## O interstitial near the amorphous Al2O3/bixbyite In2O3(001) interface, d = 2.7 Å from interface 2 (a-Al2O3 side), Al_1In_1O_1 neighbour shell at q = +2, Al_2In_2 at q = -2
HSE results
remark: one site in one model; one charge is only metastable; includes a wider rearrangement of the stack; the defect moves or rebonds away from this site; not converged with the cell's size; its depth differs with its charge; this method missed its lab check
charge-transition level (0/-2) above the valence band edge of bixbyite In2O3: 2.62 eV
transition level below conduction band of bixbyite In2O3 (0/-2): -0.02 eV
Fermi level above the amorphous Al2O3 VBM at which charge states 0 and -2 have equal formation energy: 2.27 eV
conduction band minimum of amorphous Al2O3 minus the (0/-2) charge transition level: 3.17 eV